- In5Al2P5Sb2 (R3m), on the lattice of In5Al2As5Sb2: r2SCAN mean nearest-neighbour distance 2.571 Å, average distance from the P site to its 4 nearest neighbors 2.606 Å
- CrPSe4, isolated sheet: PBE mean nearest-neighbour distance 2.287 Å, separation of the outermost nuclei along the surface normal 3.919 Å, lattice constant a 7.670 Å, length of lattice vector b 11.60 Å, average distance from the Se site to the atoms in its nearest-neighbour shell 2.247 Å
- BiSbSe3, sheet, +2% biaxial strain in its plane: PBEsol mean nearest-neighbour distance 2.862 Å, separation of the outermost nuclei along the surface normal 6.772 Å, distance from antimony to the closest atom in its first coordination shell 2.807 Å, maximum first-shell bond length around antimony 2.992 Å
- GeSb2Se4, sheet, +1% biaxial strain in its plane: rev-vdW-DF2 mean nearest-neighbour distance 2.793 Å, separation of the outermost nuclei along the surface normal 10.43 Å, distance from selenium to the closest atom in its first coordination shell 2.649 Å, maximum first-shell bond length around selenium 3.010 Å
- TaMoC2 (P-6m2), on the lattice of TaNbC2: PBEsol mean nearest-neighbour distance 2.124 Å, average distance from the Mo site to its 5 nearest neighbors 2.152 Å
- PtNi3Si4 (Pm), -1.5% biaxial strain parallel to (100), zero out-of-plane strain: PBE mean nearest-neighbour distance 2.303 Å, distance from nickel to the closest atom in its first coordination shell 2.244 Å, maximum first-shell bond length around nickel 2.756 Å
- AgBiCl4, isolated sheet: PBEsol mean nearest-neighbour distance 2.691 Å, separation of the outermost nuclei along the surface normal 3.221 Å, lattice constant a 3.970 Å, length of lattice vector b 7.021 Å, average distance from the Ag site to its 6 nearest neighbors 2.768 Å
- GaAl5N6 (P31m), +2% biaxial strain parallel to (11-20), zero out-of-plane strain: PBE mean nearest-neighbour distance 1.926 Å, distance from nitrogen to the closest atom in its first coordination shell 1.912 Å, maximum first-shell bond length around nitrogen 2.015 Å
- YPtZn (I4mm), sheared by +2.25% between the [001] and [100] axes: PBEsol mean nearest-neighbour distance 2.769 Å, distance from yttrium to the closest atom in its first coordination shell 2.821 Å, maximum first-shell bond length around yttrium 3.021 Å
- GaHg (P213), on the lattice of AgHg: PBE mean nearest-neighbour distance 2.899 Å, average distance from the Ga site to its 7 nearest neighbors 2.956 Å
- InAl3N3As (P3m1), constrained to the InGa3N3As lattice: PBE mean nearest-neighbour distance 2.045 Å, average distance from the Al site to the atoms in its nearest-neighbour shell 2.034 Å
- ZrTaNb4N6 (C2/m), +2% biaxial strain parallel to (100), zero out-of-plane strain: r2SCAN mean nearest-neighbour distance 2.219 Å, distance from zirconium to the closest atom in its first coordination shell 2.197 Å, maximum first-shell bond length around zirconium 2.285 Å
- ordered Ge0.125Si0.875C (Pm), constrained to the SnSi7C8 lattice: r2SCAN mean nearest-neighbour distance 1.914 Å, average distance from the Ge site to its 4 nearest neighbors 1.975 Å
- wurtzite silicon carbide, +1% axial strain along [0001] at fixed cross-section: PBE mean nearest-neighbour distance 1.897 Å, distance from carbon to the closest atom in its first coordination shell 1.897 Å, maximum first-shell bond length around carbon 1.921 Å
- zinc blende mercury telluride, +2.4% axial strain along [001] at fixed cross-section: PBEsol mean nearest-neighbour distance 2.845 Å, distance from mercury to the closest atom in its first coordination shell 2.845 Å, maximum first-shell bond length around mercury 2.845 Å
- Fe3SeTe2 (P4mm), +3% uniaxial strain along [100], other dimensions held: PBE+D3(BJ) mean nearest-neighbour distance 2.479 Å, distance from tellurium to the closest atom in its first coordination shell 2.560 Å, maximum first-shell bond length around tellurium 2.583 Å